Simulation summary

α-cristobalite SiO2(101) with 4.9 single silanols per nm², band of the antisymmetric C-H stretch of CH3 bonded to N (the higher in wavenumber of 2 such; one mode per cell) at the reacting site after the step O-HfCl3* + MeNH2 → O-HfCl2(NHMe)* + HCl (earlier: HfCl4 binds at O-H and loses Cl as HCl), 1.6 nm² cell by r2SCAN+rVV10 (remark: the product may have lower forms) → ⟨d⟩ of the stretching bonds 1.091 Å, Cartesian interatomic force constant along the bond 30.2 eV/Å²